Calculated properties

We ran r2SCAN+rVV10 on the (101) face of tetragonal LaRu2P2 (I4/mmm) (slab thickness = 7.5 Å) (remark: doubtful: it includes the strain energy of another functional's geometry) and found that its surface energy is 1.82 J/m².
When the (0001) surface of alpha-quartz SiO2 (P3121) (5.5 Å film) is calculated with PW91 (remark: doubtful: it includes the strain energy of another functional's geometry), the surface energy is 2.29 J/m². In experiments on SiO2 (quartz, P3121), the mean surface energy is 0.78 J/m² (powder).
When the (100) face of monoclinic CoPtGeSi (P2_1) (slab thickness = 9.6 Å) is calculated with r2SCAN meta-GGA (remark: doubtful: it includes the strain energy of another functional's geometry), the surface energy is 0.78 J/m².
When the (11-20) face of hexagonal NbMoB4 (P6/mmm) (slab thickness = 4.6 Å) is calculated with SevenNet-l3i5 (machine-learned potential), the surface energy is 1.84 J/m².
We ran PBEsol+D3(BJ) on the (110) face of cubic Na3Bi (slab thickness = 13.4 Å) (remark: doubtful: it includes the strain energy of another functional's geometry) and found that its surface energy is 0.62 J/m².
We ran DFT (PBEsol) on the (001) surface of PdSi (Pmmn) (15.0 Å film) and found that its surface energy is 1.21 J/m².
We ran PBE+D3(BJ) on the (100) face of monoclinic BaLa2Cl8 (C2/m) (slab thickness = 4.2 Å) (remark: doubtful: it includes the strain energy of another functional's geometry) and found that its surface energy is 0.44 J/m².
When the (11-20) surface of Cd2SSe (R-3m) (3.9 Å film) is calculated with DFT (PBEsol), the surface energy is 0.44 J/m².
We ran DFT (PBE) on the (110) face of zinc-blende ScN (F-43m) (slab thickness = 6.8 Å) (remark: doubtful: it includes the strain energy of another functional's geometry) and found that its surface energy is 1.54 J/m².
We ran PBE+D2 on the (10-10) face of hexagonal LiI (P6_3mc) (slab thickness = 11.9 Å) (remark: doubtful: it includes the strain energy of another functional's geometry) and found that its surface energy is 0.23 J/m².
When the (110) face of orthorhombic ZrTiO4 (Pmc2_1) (slab thickness = 3.6 Å) is calculated with RPBE (remark: doubtful: it includes the strain energy of another functional's geometry), the surface energy is 0.32 J/m².
We ran revPBE+D3 on the (11-20) face of trigonal MgZnSe2 (P3m1) (slab thickness = 8.3 Å) (remark: doubtful: it includes the strain energy of another functional's geometry) and found that its surface energy is 0.59 J/m².
When the (010) surface of Ge2STe (Cm) (4.0 Å film) is calculated with DFT (PBEsol), the surface energy is 0.26 J/m².
When the (010) surface of GaAl2P3 (Imm2) (17.4 Å film) is calculated with r2SCAN meta-GGA (remark: doubtful: it includes the strain energy of another functional's geometry), the surface energy is 1.07 J/m².
When the (10-10) face of rhombohedral MgNiO2 (R-3m) (slab thickness = 5.2 Å) is calculated with PET-OMat-S (machine-learned potential), the surface energy is 2.16 J/m².
When the (100) face of orthorhombic FeCoPt (Imm2) (slab thickness = 3.9 Å) is calculated with EAM (force field), the surface energy is 2.74 J/m².
We ran PET-MAD-S 1.6 (machine-learned potential) on the (001) surface of Ta2Mo (Fmmm) (13.6 Å film) and found that its surface energy is 2.61 J/m².
We ran DFT (PBE) on the (110) face of orthorhombic Ti2ZnSn (Pmmm) (slab thickness = 7.1 Å) and found that its surface energy is 1.31 J/m².
When the (10-11) face of mitrofanovite Pt3Te4 (slab thickness = 3.4 Å) is calculated with PET-OMAD-S (machine-learned potential), the surface energy is 0.61 J/m².
When the (110) face of chalcopyrite CuGaSe2 (slab thickness = 4.0 Å) is calculated with DFT (PBEsol), the surface energy is 0.37 J/m².
When the (100) face of orthorhombic ZnSiN2 (Pna2_1) (slab thickness = 13.2 Å) is calculated with PBE+D3(BJ) (remark: doubtful: it includes the strain energy of another functional's geometry), the surface energy is 2.48 J/m².
When the (11-20) face of rhombohedral Ga2NP (R3m) (slab thickness = 3.5 Å) is calculated with PBE+D4 (remark: doubtful: it includes the strain energy of another functional's geometry), the surface energy is 0.73 J/m².
When the (11-20) face of hexagonal LuThAl6 (P-6m2) (slab thickness = 15.7 Å) is calculated with MACE-MPA-0 (machine-learned potential), the surface energy is 1.12 J/m².
We ran PET-MAD-S 1.6 (machine-learned potential) on the (100) face of orthorhombic Zr2SiGe (Pmn2_1) (slab thickness = 5.7 Å) and found that its surface energy is 1.77 J/m².